Calculated properties

## interstitial O in a stack of amorphous Ta2O5 between TiN(001) electrodes with 5.2 more O per nm², 8.7 Å from the electrode's outer plane at interface 1, in the amorphous Ta2O5, 8.6×10¹³ per cm²
DFT (r2SCAN) results
remark: one site in one model; includes a wider rearrangement of the stack; a lone defect's would differ; only one void was searched; not checked against measurements
defect formation energy, EF set by the metal electrode, μ from the total energy of the O2 molecule: -2.85 eV

## Sr on Hf's site in a stack of monoclinic HfO2(010) between Mo(110) electrodes with 5.6 more O per nm², 2.9 Å from the electrode's outer plane at interface 1, at a site bonded to 7 O, 9.4×10¹³ per cm²
DFT (PBEsol) results
remark: one site in one model; not checked against measurements
defect formation energy with EF at the electrode's Fermi level, referenced to bulk fcc Sr and hcp Hf: 1.45 eV